Calculated properties

MoN [P63/mmc], S_{N}, 1 of 16 replaced | GGA-PBEsol | density of states N(E) averaged over approximately E_F ± 0.4 eV: 0.467 states/eV per atom
Ga4N3P [P3m1] | DFT-LDA | density of states N(E) averaged over approximately E_F ± 0.4 eV: 0.053 states/eV per atom